amorphous InZnO_x (In/Zn = 1/5), O atom (bonded to 1 In and 3 Zn; to 2 In and 2 Zn without the defect; 3.94 Å from the defect) at interstitial H (charge -1; as H on metal; nearest metals Zn at 1.7 Å, In at 1.9 Å, In at 2.8 Å, Zn at 2.8 Å and Zn at 2.9 Å)
functional: LAK on r²SCAN geometries
remark: such values missed their lab check; a learned potential made the glass; usually not the lowest form at this charge
C_Q(¹⁷O): -1.18 MHz

rocksalt-structured Zn0.67Mg0.33O with substitutional In (8.33% of cation sites) and charge-compensating cation vacancies (4.17% of cation sites), cell and ions relaxed to zero stress, single Zn26Mg16In4O48 SQS cell
functional: r2SCAN
remark: not checked against measurements
a lattice parameter: 4.280 angstrom

Si-site vacancy close to the interface of a HfO2/SiO2 bilayer on Si(110), 2.7 Å into the Si from interface 4, the lower (110) face of Si against SiO2, at a site bonded to 4 Si, Fermi level at the VBM of Si, against Si
functional: HISS
remark: one site in one model; a nearby site is lower; a lower state of another sort isn't counted; not converged with the cell's size; not checked against measurements
formation energy of the defect with charge q = +2: 2.94 eV
formation energy of the defect with charge q = +1: 2.99 eV

bare Ru(0001), ordered monolayer of the phosphonic acid C7H9O3P (R-PO(OH)2 → RPO3H* + ½ H2, R = benzyl)
functional: optB88-vdW on rev-vdW-DF2 geometries
remark: not checked against measurements; a small difference, which magnifies errors
grafting energy per additional molecule between grafting densities of 3.17 and 3.97 nm⁻² (negative = favourable): -2.9 eV
grafting energy per additional molecule between grafting densities of 3.97 and 4.54 nm⁻² (negative = favourable): -1.0 eV

V_Si near the interface of SiO2 on the polar faces of 4H-SiC, model 4, interface 2: SiO2 on C-face 4H-SiC(000-1), depth in SiC: 6.4 Å, nearest neighbors of site: 4 C
functional: HISS
remark: one site in one model; the defect moves or rebonds away from this site; the same calculation in HSE06 missed its lab check
+2/+1 trap level above the valence band edge of 4H-SiC: 1.40 eV

reaction Ti(N(CH3)2)4* → Ti(N(CH3)2)3* + N(CH3)2* on Si-terminated C54-TiSi2(111) precovered with 13.2 H per nm², A = 1.82 nm²
functional: rev-vdW-DF2
remark: this method missed its lab check on clean surfaces' barriers; the layer has a lower arrangement that the search missed; the surface itself rearranges; counts from the reactant's rearranged layer; the top may be too high, as its layer is in a higher form than the reactant's; the search may have missed a lower arrangement of the layer; may include a further rebuilding of the surface; any barrier to entering the layer is left out
transition-state energy relative to the gas-phase reactant: -0.30 eV

hafnium boride HfB2 (space group P6/mmm), migration of the Ti interstitial
functional: RPBE on r²SCAN geometries
remark: not checked against measurements
migration barrier within the (001) plane: 1.07 eV
barrier to long-range 3D migration: 1.20 eV
true interstitial energy above the ground-state configuration on a host lattice site: 0.37 eV
interstitial migration energy E_m along a path that never takes a substitutional site: 0.71 eV

Ge(111) terminated with one H per outermost Ge atom, etch step (*Ge)SiBr3 + H(g) → *Ge• + SiHBr3(g) (H• breaking the last Si-Ge back bond, from the Si side), cell area 1.25 nm²
functional: rev-vdW-DF2//r²SCAN+rVV10
remark: r2SCAN+rVV10 missed its lab check on barriers; no saddle was found; semilocal DFT tends to lower or remove radicals' barriers
effective barrier including desorption, defined as the largest rise from any state to a later state: 0.35 eV

sinoite (Si2N2O), N_O–B_Si, charge -1, spin 1/2, about C1 symmetry, nucleus: N with 1 B at 1.60 Å and 2 Si at 1.70 to 1.71 Å, 2.43 Å from the atom with the most spin
functional: r²SCAN on HSE06 geometries
remark: in a test radical the isotropic part was over 25% off the all-electron value
isotropic part of the nitrogen-14 hyperfine tensor: 16.7 MHz
nitrogen-14 anisotropic hyperfine parameter (A∥ − a)/2: 3.68 MHz

anatase TiO2/HfO2 (001) superlattice, cation planes per layer: 2 and 1 alternating, stress: 0, space group: C2/c, axes: ideal anatase cell, a ≤ b
functional: LDA
remark: the same calculation in r2SCAN+rVV10 missed its lab check
wavenumber of the soft transverse optical phonon polarised along a: 227 cm^-1
frequency of the soft mode polarized along b: 227 cm^-1
soft-mode frequency (E ∥ c): 231 cm^-1
fraction of the a-axis ionic permittivity due to the soft mode: 0.13
soft-mode dielectric strength normalised to the sum over all polar phonons (E ∥ b): 0.13
soft-mode share of the c-axis lattice permittivity: 0.11

the transition state in the aqueous cleavage of the In-N bond of In(OH)2(H2O)-NHIn(OH)2(H2O) (a cluster model of InN) by acid hydrolysis with H3O⁺, 3 further explicit waters, etchant at 1 mol/L, hydrolysis; at this point: In-N breaks and H transfer
functional: B3LYP-D4/C-PCM
r(In–N_leaving): 2.908 angstrom
imaginary frequency (absolute value): 152 cm^-1

amorphous HfO2 with 6.7 F atoms/nm², Si atom (in Cl5Si2; bonded to 3 Cl and Si) of reacted Si2Cl6 (split into Cl5FSi2 (with F from the slab, on Hf) and Cl (on Hf)), adsorbed at a surface density of 0.84 × 10¹⁴ per cm²
functional: r²SCAN on r²SCAN+rVV10 geometries
remark: one small patch, and a learned potential made the glass; the surface is metastable, as it has a lower form; other products may be lower
Bader atomic charge q(Si) in the electronic ground state: 2.33 e
Bader charge of Si with the core hole (hole charge included): 1.41 e
ΔN_Bader of the adsorbate (core-hole state minus ground state, overestimates charge transfer): 0.11

zirconium boride ZrB2 (space group P6/mmm), Be diffusion via vacancies, replacing zirconium, with a zirconium-site vacancy as its partner
functional: RPBE on r²SCAN geometries
remark: not checked against measurements; may not be converged with the cell's size
binding energy of the solute–vacancy pair (positive values mean binding): 0.14 eV

hydroxylated α-Al2O3(0001), with 15.3 bridging OH per nm², reaction O-H* + O-Mg(OH)* → (O)2Mg* + H2O (condensation; following O-H* + MgCp2 → O-Mg(C5H5)* + CpH and then O-Mg(C5H5)* + H2O → O-Mg(OH)* + CpH; the grafted Mg is bonded to one O and two OH of the surface), 1.37 nm² cell
functional: transition-state theory on rev-vdW-DF2//r²SCAN+rVV10
remark: not checked against measurements; the products lie above the transition state
log₁₀(k/s⁻¹) for barrier crossing at 100 °C: 9.9
log₁₀(k/s⁻¹) for barrier crossing at 200 °C: 10.5
log₁₀(k/s⁻¹) for barrier crossing at 300 °C: 10.9
log₁₀(k/s⁻¹) for barrier crossing at 400 °C: 11.1

Ge–Si bond cleavage in Ge(OH)F2-SiH3 (a cluster model of SiGe) by F⁻ in aqueous solution, 3 additional explicit water molecules, 1 M etchant, associative mechanism
functional: ωB97M-V/SMD//B3LYP-D4
remark: this method missed its lab check; the change with temperature is unreliable; ωB97M-V's barriers for Ge and SiGe are far above those from measured etch rates
activation free energy at 80 °C (largest rise from the reactants or any earlier minimum): 163.0 kJ mol⁻¹
log10(k_Eyring/s⁻¹) per bond at 80 °C with 1 mol/L etchant: -11.2

S diffusion into the Si-terminated IrSi(011) surface, b < a < c, S coverage 1.3 nm⁻², from the lowest-energy adsorption site to the lowest-energy site at depth ≤ 2.15 Å
functional: BEEF-vdW + harmonic transition-state theory on rescaled rev-vdW-DF2 geometries and vibrations
remark: not checked against measurements; a whole plane shifted sideways, so it may depend on the slab's size; a lower route may have been missed; the saddle leads to a state with a displaced host atom
decadic logarithm of the 200 °C rate coefficient in s⁻¹: -33.4
decadic logarithm of the 300 °C rate coefficient in s⁻¹: -25.4
decadic logarithm of the 400 °C rate coefficient in s⁻¹: -19.7

shorted capacitor of polar (Pca21) Hf0.5Zr0.5O2 (001) on Ti-ended TiN(111) and under Al(111), 8 cation planes thick, ordered alloy, rock-salt TiN and fcc Al strained to fit the film, abrupt single-domain model, polarization counted from cubic fluorite, polarized away from the top interface
functional: r²SCAN+rVV10
remark: not checked against measurements; the top electrode is strained by up to 6.9%; an electrode reconstructed; the film became distorted at an interface
out-of-plane zero-field polarization of the structure at the film center, relative to cubic fluorite: 46.0 μC/cm²
electric displacement field at the center of the film: 43.6 μC/cm²
out-of-plane strain at the film center relative to bulk with the same in-plane lattice parameters: 0.3 %

the reaction Ir(hfac)(CO)2* → Ir(CO)2* + hfac* on Ir(211) precovered with 2.2 B per nm², 1.82 nm² cell, hfac: hexafluoroacetylacetonate
functional: optB88-vdW//rev-vdW-DF2
remark: the same calculation in rev-vdW-DF2 missed its lab check on clean surfaces' barriers; DFT didn't follow the whole path; it binds differently on the clean surface
ΔE_TS relative to the clean surface (gas-phase reference for both): 1.37 eV

ordered AlSb0.75As0.25 (space group P-43m), Cu_Al center, alloy with ordered site occupancies
functional: r²SCAN+rVV10 with HSE06 band edges
remark: this method missed its lab check
maximum stable charge state, q_max: 0.00 e
lowest charge state that is stable: -2 e

MgF2(110) surface, reaction Mg(N2H4)* + 2 F* → Mg vacancy + MgF2(N2H4)(g) at a top Mg atom (originally bonded to 5 F), cell area 1.58 nm²
functional: RPBE//r²SCAN+rVV10
remark: not checked against measurements
desorption energy of the etching product: 4.52 eV

bare RuAl(110), ordered monolayer of the alcohol C10H5F17O (R-OH → RO* + ½ H2, R = 1H,1H,2H,2H-perfluorodecyl)
functional: r²SCAN+rVV10 on rev-vdW-DF2 geometries
remark: this kind of calculation missed its lab check; r2SCAN+rVV10's magnetism here may be an artefact
grafting density giving the lowest per-molecule energy (of 2.28, 2.66 and 3.19): 3.19 molecules/nm²

beta-Si3N4, P_N center, 6h N site, q = -2, P off-site, no free-carrier scattering, 1×10²⁰ cm⁻³
functional: PBEsol (partly with r²SCAN force constants) + T-matrix and Boltzmann transport
remark: the same calculation in r2SCAN missed its lab check on dopants that give free carriers; this method makes the pure crystal's conductivity far too high
average mass-only phonon-defect scattering rate at 2 THz: 0.064 ns⁻¹
average mass-only phonon-defect scattering rate at 3 THz: 0.53 ns⁻¹
average mass-only phonon-defect scattering rate at 4 THz: 1.4 ns⁻¹
average mass-only phonon-defect scattering rate at 6 THz: 30 ns⁻¹
average mass-only phonon-defect scattering rate at 8 THz: 33 ns⁻¹
average mass-only phonon-defect scattering rate at 12 THz: 23 ns⁻¹

intermetallic Mo3Al (space group Pm-3n), Ti diffusion via vacancies, replacing molybdenum, with a molybdenum-site vacancy as its partner
functional: r2SCAN
remark: not checked against measurements
binding energy of the solute–vacancy pair (positive values mean binding): 0.12 eV

a regular Si-Si bond with added OH near the interface of Si4O5N2 on Si(001), 1.0 Å into the Si from interface 1
functional: HISS
remark: one site in one model; a lower structure may be missing; not checked against measurements
ΔE_rxn for passivation against O2 and H2 molecules at a mid-gap E_F of Si (negative exothermic): -3.83 eV
reaction energy ΔE of defect + H2O → passivated defect + 1/2 H2 (Fermi level at Si midgap, negative when exothermic): -1.08 eV

low-cristobalite SiO2(101) (single-silanol coverage: 4.9 nm⁻²), band of the Mo-O stretch of O bonded to Mo and Si (mixed with the Si-O stretch of O bonded to Mo and Si; one mode per cell) at the reacting site before the step O-MoCl4* + SiH4 → O-MoHCl3* + SiH3Cl (earlier: MoCl5 binds at O-H and loses Cl as HCl), simulation cell of 1.6 nm²
functional: rev-vdW-DF2
remark: not checked against measurements
out-of-plane IR intensity per cell: 480 km/mol

wurtzite-type Al0.67Sc0.33N(0001) capacitor with Ti-terminated TiN(111) electrodes at zero bias, 8 cation planes thick, ordered alloy with zigzag chains of the rarer cation, rock-salt TiN strained to fit the film, abrupt single-domain model, with Al in place of all the outermost cations at its top interface, polarized away from the top interface, at the interface that the polarization points away from
functional: r²SCAN+rVV10
remark: not checked against measurements; the electrode is strained by up to 5.6%
interlayer spacing between the last cation layer of the film and the first electrode layer: 2.41 angstrom
electrode rumpling (first atomic layer): 0.10 angstrom
net charge of the nearer electrode half by Bader partitioning, normalised to interface area: 5.51 e/nm²
average net charge on the film's outermost nitrogen atoms from Bader analysis: -2.30 e
largest outward offset of the film's N from its terminal cation layer: 0.74 angstrom

O on N's site with added H near the interface of Al2SiO5 on GaN(0001), at a depth of 4.1 Å in GaN, measured from interface 1 between its Ga face (0001) and Al2SiO5
functional: HSE06
remark: one site in one model; its depth differs with its charge; not checked against measurements
E_bind(H) referenced to H interstitial 5.1 Å deep in GaN, E_F at valence-band maximum of GaN, positive for binding: 0.34 eV
E_b (positive = bound) vs. H_i at 5.1 Å depth in GaN, E_F = (E_V + E_C)/2 of GaN: 0.34 eV

bare Ta(110) slab, surface Ta atom (bonded to H and 10 Ta, and to C of the adsorbate; 0.1 Å above the adsorbate-free surface's top heavy atom; one of 2 alike) beside the adsorbed product of the step OMe* → H2C=O* + H* (earlier: OMe is adsorbed alone), adsorbed at a surface density of 0.81 × 10¹⁴ per cm²
functional: r²SCAN on r²SCAN+rVV10 geometries
remark: the product may have lower forms
Bader atomic charge q(Ta) in the electronic ground state: 0.39 e
Bader charge of Ta with the core hole (hole charge included): -0.33 e
difference between the highest and lowest initial-state Ta 4f7/2 shifts of like atoms: 0.06 eV

monoclinic ZrO2 (space group P2_1/c), F_O center, threefold-coordinated O site, +1 charge state, free-carrier scattering neglected, defect concentration 1×10²⁰ cm⁻³
functional: HSE06 (partly with r²SCAN force constants) + T-matrix and Boltzmann transport
remark: the same calculation in r2SCAN missed its lab check on dopants that give free carriers; the defect's scattering is probably a little low; the host's anharmonic force constants fit less well than usual
⟨τ_ph-def⁻¹⟩ at 1.5 THz: 0.19 ns⁻¹
⟨τ_ph-def⁻¹⟩ at 2 THz: 0.60 ns⁻¹
⟨τ_ph-def⁻¹⟩ at 3 THz: 4.6 ns⁻¹
⟨τ_ph-def⁻¹⟩ at 4 THz: 24 ns⁻¹

H adatom on Rh(211) with 1.7 MeCp per nm² preadsorbed, A = 1.78 nm²
functional: rev-vdW-DF2
remark: this method missed its lab check on clean surfaces; the layer has a lower arrangement that the search missed; the clean surface's cell may differ in width
shift in adsorption energy vs. the clean surface (positive if weaker): -0.05 eV

bixbyite In2O3(111) fluorinated to 3.4 bridge-bonded F atoms nm⁻², surface O atom (bonded to Mo of the adsorbate; 3.0 Å above the adsorbate-free surface's top heavy atom) beside reacted MoF6 (split into F5MoO (with O from the slab, on In) and F (on In)), adsorbed at a surface density of 0.56 × 10¹⁴ per cm²
functional: r²SCAN on r²SCAN+rVV10 geometries
remark: other products may be lower
Bader atomic charge q(O) in the electronic ground state: -0.67 e

single Cu adatom on the Al(111) surface whose outermost layer is one-quarter Bi
functional: transition-state theory on r²SCAN+rVV10
remark: not checked against measurements; the adatom is metastable, as it's lower once it enters or rearranges the surface; the adatom is partly embedded, or the surface buckles under it; the added element's arrangement is assumed; the prefactor is assumed, and may be tenfold off; only a scale, as the barrier is under 3 kT
surface exchange rate per path for the adatom at 100 °C: 5e+11 s⁻¹
surface exchange rate per path for the adatom at 250 °C: 1.5e+12 s⁻¹
surface exchange rate per path for the adatom at 400 °C: 3.1e+12 s⁻¹